We ran MACE-MPA-0 (machine-learned potential) on V2MoCu in P4/nmm and found that its C44 is 32.19 GPa, its ν (Hill average) is 0.379, its polycrystalline longitudinal sound velocity is 5.874 km s⁻¹, its transverse sound velocity vt of the polycrystalline aggregate is 2.595 km s⁻¹ and its Debye temperature from elastic constants is 363.2 K.